Computed values

We ran DFT (r2SCAN) on SrLa3Al2 in Pmc21 and found that its CIELAB lightness L* is 81, its colour parameter a* is -2, its colour coordinate b* is 1 and its chroma C* is 2.
When Ti3MoGa in Cmcm is calculated with DFT (r2SCAN), the V/N is 16 A^3/atom.